Computed values

According to DFT (PBEsol), Ni2P2SrTi (R3m) has a cell volume per atom of 16.7 Å³/atom.
At the MACE-MPA-0 (machine-learned potential) level, GeTi (P63/mmc) (remark: without LO-TO splitting) shows a highest Γ-point phonon frequency of 282 cm-1.
According to PBE+D3(BJ), Bi2SbScSe6 (R3m) has a CBM effective mass of 0.20 mₑ.
According to DFT (PBE), CdMgO4Zn2 (Pm) (+1.6% biaxial strain in the (001) plane, other dimensions held) has a CBM effective mass of 0.16 mₑ.
At the DFT (r2SCAN) level, scheelite-type O4SrW shows a calculated electronic band gap of 4.97 eV.
At the DFT (LDA) level, ordered Mg0.25Zn0.75O (P3m1) (+3% uniaxial strain along [0001]) shows an E_strain of 4.708 meV per atom and a σ_uniaxial (tensile > 0) of 4.497 GPa.
According to DFT (PBE), wurtzite OZn (-1% uniaxial strain along [0001]) has a lattice parameter a of 3.297 Å, a unit-cell edge length c of 5.253 Å, a ρ_calc of 5.464 g/cc, a mean nearest-neighbour (NN) spacing of 2.001 Å, a min. Zn–1NN distance of 2.001 Å and a longest Zn–neighbour distance in the first coordination sphere of 2.009 Å. Experimentally, unstrained OZn (hexagonal, P63mc) has a density of 5.66 g/cm³. Experimentally, unstrained OZn (wurtzite, P63mc) has a = 3.249, c = 5.204 Å.
At the DFT (LDA) level, ordered TiSi0.5Ge0.5 (Pmmm) shows a DOS near EF (about ±0.2 eV) of 0.578 states/eV per atom.
At the DFT (PBE) level, Co2RhRu (C2/m) (+2% biaxial strain in the (100) plane) shows a lattice parameter a of 8.435 Å, a b-axis length of 2.676 Å, a unit-cell edge length c of 4.652 Å, a ρ_calc of 10.35 g/cc, a mean nearest-neighbour (NN) spacing of 2.576 Å and a min. Rh–1NN distance of 2.604 Å.
At the GW (G₀W₀@PBE) level, Ca2HN (P-3m1) shows a calculated electronic band gap of 2.48 eV.
According to PET-OMat-S (machine-learned potential), Co5Cu3 (P-6m2) has a minimum optical phonon frequency ω_min at the Γ point (imaginary modes negative) of 50.01 cm-1.
According to DFT (PBEsol), CoLu4Sn8 (Pmm2) has a DOS near EF (about ±0.4 eV) of 0.495 states/eV per atom.
At the DFT (PBE) level, ordered Sn0.25Ge0.75 (P-4m2) (+2% biaxial strain in the (100) plane, other dimensions held) shows a mean nearest-neighbour (NN) spacing of 2.598 Å, a min. Sn–1NN distance of 2.686 Å and a longest Sn–neighbour distance in the first coordination sphere of 2.698 Å.
At the DFT (PBE) level, ordered Ge0.2Si0.8C (I-4m2) (+0.8% biaxial strain in the (001) plane) shows an E_strain of 1.645 meV per atom and a half-trace of the in-plane stress tensor (compression negative) of 3.154 GPa.
According to DFT (PBE), PbSi3C4 (P3m1) has a calculated Eg^dir of 0.987 eV.
According to DFT (PBEsol), Mn5Si3-type Mo5Si3 (-3% uniaxial strain along [0001]) has a calculated electronic band gap of 0.00 eV. As measured, unstrained Mo5Si3 (I4/mcm) has a band gap of 0 eV (metallic, no gap).
At the DFT (PBEsol) level, AgInNi (P3m1) (-1% uniaxial strain along [1-100]) shows a cell volume per atom of 15.6 Å³/atom.
At the DFT (LDA) level, HfMoN2 (P-3m1) (P-3m1 order with 8% unlike pairs) shows a calculated electronic band gap of 0.00 eV.
At the DFT (PBE) level, a freestanding sheet of Br3Cr shows a calculated electronic band gap of 1.55 eV.
At the DFT (PBEsol) level, Pb2ZrRuO6 (P4mm) (at 7.5 GPa) (remark: doubtful) shows a magnetization M of 0.09 Bohr magnetons per atom.
According to PET-MAD-S 1.6 (machine-learned potential), gamma-GaSe (R3m) (remark: doubtful: it includes the strain energy of another functional's geometry) has a ΔE relative to P63mc of 0.38 meV per atom.
At the revTPSS level, hexagonal Ni2In (P63/mmc) (remark: doubtful: it includes the strain energy of another functional's geometry) shows a ΔEf of -0.02 eV/atom.
According to DFT (PBE), AuNi2 (Immm) (on the lattice of PtNi2) has a magnetization M of 0.33 Bohr magnetons per atom.
According to PBE+D3(BJ), W3MoTeSe7 (Pm) (-1.5% biaxial strain in the (001) plane) has a longest Se–neighbour distance in the first coordination sphere of 2.634 Å and a lattice strain perpendicular to the (001) planes of 1.418 %.
At the DFT (r2SCAN) level, WAg (Cmmm) (remark: doubtful) shows a DOS near EF (about ±0.2 eV) of 0.610 states/eV per atom and a Fermi velocity averaged over the Fermi surface of 6.091 10⁵ m/s.
According to SevenNet-l3i5 (machine-learned potential), TiNbVSi6 (P2) has a minimum optical phonon frequency ω_min at the Γ point (imaginary modes negative) of 108.1 cm-1.
At the PET-OMat-S (machine-learned potential) level, C5Mo2NbTa2 (I4/mmm) (-3% biaxial strain in the (001) plane) shows an E_strain of 49.42 meV per atom and a half-trace of the in-plane stress tensor (compression negative) of -26.12 GPa.
At the HSEsol level, SbScSe2Te (R3m) shows a calculated electronic band gap of 0.73 eV.
According to DFT (PBEsol), CdSe3TeZn3 (Cm) (-2.4% uniaxial strain along [010]) has a cell volume per atom of 24.9 Å³/atom.
At the revPBE level, In3PSb2 (Imm2) (+1.5% uniaxial strain along [100]) shows an E_strain of 1.118 meV per atom and a σ_uniaxial (tensile > 0) of 0.858 GPa.
At the DFT (PBE) level, DyFeHoSn2 (C2/m) shows a lattice parameter a of 11.00 Å, a b-axis length of 4.479 Å, a unit-cell edge length c of 10.86 Å and a cell angle beta (conventional cell) of 117.2 deg.
At the MACE-MPA-0 (machine-learned potential) level, Si2Sn (C2/m) (+2% uniaxial strain along [001], other dimensions held) shows an E_strain of 3.222 meV per atom and a σ_uniaxial (tensile > 0) of 2.044 GPa.